Calculated properties

Within HISS, Au on Si's site with added H near the interface of SiO2 on Si(001) (3.6 Å into the Si from interface 1) (remark: one site in one model; one charge is only metastable; not checked against measurements) is found to have a transition level above valence band of Si (-1/-2) of 1.55 eV. an O vacancy near the interface of Si4O5N2 on Si(001) (4.8 Å into the amorphous Si4O5N2 from interface 2, at a site bonded to 2 Si) was studied in HSE06 (remark: one site in one model; one charge is only metastable; the carrier is trapped on other atoms nearby; its rebonding leaves an atom further out short of a bond; this method missed its lab check), where its transition level above valence band of Si (+1/0) equals -0.72 eV, its transition level below conduction band of Si (+1/0) equals 1.85 eV, its transition level above valence band of amorphous Si4O5N2 (+1/0) equals 1.64 eV and its transition level below conduction band of amorphous Si4O5N2 (+1/0) equals 4.36 eV. a Si vacancy near the interface of HfO2/SiO2 on Si(110) (4.4 Å into the Si from interface 4, the lower (110) face of Si against SiO2, at a site bonded to 4 Si) was studied in r²SCAN (remark: one site in one model; one charge is only metastable; a nearby site is lower; a lower state of another sort isn't counted; a broken-symmetry spin state; the same calculation in HSE06 missed its lab check), where its transition level above valence band of Si (+1/0) equals -0.08 eV.